Calculated properties

ordered Ge$_{0.5}$Si$_{0.5}$C (space group P-4m2, #115), 2.5 GPa / r²SCAN0 / theoretical smallest direct gap: 3.599 eV
ordered Mg$_{0.25}$Cd$_{0.25}$Zn$_{0.5}$O (space group I-4m2, #119), biaxially strained by +2% in the (001) plane / DFT (r2SCAN) / lattice constant a: 4.526 Å / lattice constant c: 8.514 Å / density: 6.313 g/cm³ / mean distance to the nearest neighbour: 2.090 Å / shortest distance from Cd to its first shell of neighbours: 2.263 Å / longest distance from Cd to its first shell of neighbours: 2.271 Å